Simulation summary

compound  system  method  remark  result
clean (110) surface of molybdenum  reaction Mo(cht)(CO)3 → Mo(cht)(CO)2* + CO* (Mo(cht)(CO)3 = tricarbonyl(cycloheptatriene)molybdenum), lateral cell area: 1.12 nm²  RPBE//r2SCAN+rVV10  not checked against measurements  annealed-surface reaction energy, separated reactants to adsorbed products -2.84 eV
Ru(PF3)3(ads) → Ru(PF3)2(ads) + PF3(ads) on Ru(0001)  -  optB88-vdW//rev-vdW-DF2  this method puts whole depositions too far uphill  reaction energy at infinite separation of the adsorbed species -0.10 eV